Calculated properties

α-cristobalite SiO2(101) with a single-silanol density of 4.9 nm⁻², band of the bend of OH bonded to Si (mixed with the Si-O stretch of OH bonded to Si; one mode per cell) at the reacting site before the step O-HfBr3* + H2S → O-HfBr2(SH)* + HBr (earlier: HfBr4 binds at O-H and loses Br as HBr), 1.6 nm² cell by r2SCAN+rVV10 (remark: not checked against measurements) → infrared intensity per cell for polarization perpendicular to the surface 39 km/mol
otherwise H-covered Si(001)-2×1, band of the symmetric Ge-H stretch of GeH3 bonded to Si (one mode per cell) at the reacting site after the step Ge2H6(g) → GeH3* + GeH3* (at the two atoms of one dimer (bare Si and bare Sn)), 2.4 nm² cell by PBEsol (remark: not checked against measurements; the product may have lower forms; rough, from few k-points) → I_IR per cell (in-plane, x + y) 73 km/mol
otherwise hydrogen-terminated Ge(110) surface, band of the Ge-H stretch of GeH bonded to three Ge (2 modes per cell) beside the reacting site before the step B2H6(g) → BH3* + BH3(g) (at two bonded surface atoms (bare Ge and bare Ge)), 1.4 nm² cell by r2SCAN+rVV10 (remark: not checked against measurements) → infrared intensity per cell for polarization perpendicular to the surface 32 km/mol
amorphous Si3N4 at surface coverages of 4.3 nm⁻² for NH2 and 4.3 nm⁻² for NH, band of the rock of NH2 bonded to Si (3 modes per cell) at the reacting site before the step N-H* + Hf(NMe2)4 → N-Hf(NMe2)3* + HNMe2, 1.2 nm² cell by r2SCAN+rVV10 (remark: not checked against measurements; one small patch, and a learned potential made the glass) → infrared intensity per cell for polarization perpendicular to the surface 8.7 km/mol
pristine Ir(111), band of the Ir-Si stretch of Si bonded to three C and Ir (mixed with the skeletal bend at Si bonded to three C and Ir; one mode per cell) at the reacting site before the step SiMe3* → SiMe2* + Me* (earlier: SiMe3(NMe2) dissociates at its bond to NMe2), 1.0 nm² cell by rev-vdW-DF2 (remark: not checked against measurements) → infrared intensity per cell for polarization perpendicular to the surface 6.7 km/mol
hydroxylated m-HfO2(-111) with 2.3 terminal and 2.3 bridging OH groups per nm², band of the O-H stretch of OH bonded to two Hf (one mode per cell) at the reacting site after the step O-H* + RuCp2 → O-Ru(C5H5)* + CpH, 1.3 nm² cell by r2SCAN+rVV10 (remark: not checked against measurements; the product may have lower forms) → infrared intensity per cell for polarization perpendicular to the surface 2.7 km/mol
half a monolayer of O in threefold-hollow sites on Mo(110), 2×1, band of the rock of NH2 bonded to two Mo (mixed with the twist of NH2 bonded to two Mo; the lower in wavenumber of 2 such; one mode per cell) at the reacting site after the step NH3 → NH2* + H* (NH3 dissociates at a bond to H), 1.1 nm² cell by PBEsol (remark: not checked against measurements; the product may have lower forms) → infrared intensity per cell for polarization perpendicular to the surface 0.1 km/mol
InGaZnO4 (amorphous, surface OH: 6.9 nm⁻²), band of the bend of OH bonded to Ga and In (the 4th highest in wavenumber of 4 such; one mode per cell) at the reacting site before the step O-H* + WF6 → O-WF5* + HF, 1.2 nm² cell by rev-vdW-DF2 (remark: not checked against measurements; one small patch, and a learned potential made the glass; less sure, as it couples to atoms that were held) → infrared intensity per cell for polarization perpendicular to the surface 20 km/mol